Computed values

Within r2SCAN meta-GGA, BaSrSc8Os6Sb2 [P4mm] is found to have a weighted surface energy γ̄ (Wulff shape) of 0.63 J m-2, a surface area fraction of the dominant form on the equilibrium crystal shape of 72 %, an equilibrium crystal shape (ECS) flatness of 4.89, an equilibrium crystal shape (ECS) elongation of 1, a Wulff shape sphericity Ψ of 0.62 and a formation energy E_f of 5 nm NPs of -0.483 eV per atom.